Simulation summary

1. underdense amorphous InGaZnO$_{4}$ of density 5.53 g/cm³, In atom (neighbours O at 2.06, 2.14, 2.21 and 2.63 Å; H at 1.69 Å; nearest metal In at 3.17 Å; 1.69 Å from the defect) at an O vacancy holding two H (charge 0; as two H on metals; the missing O was bonded to 1 In, 1 Ga and 1 Zn; nearest metals Zn at 2.6 Å, In at 2.6 Å, Ga at 2.7 Å, Zn at 2.9 Å and Zn at 3.2 Å): HSE06 on r2SCAN geometries (remark: such values missed their lab check, which had only other elements; a learned potential made the glass) ¹¹⁵In nuclear quadrupole coupling constant (C_Q) -620 MHz, EFG asymmetry parameter η 0.21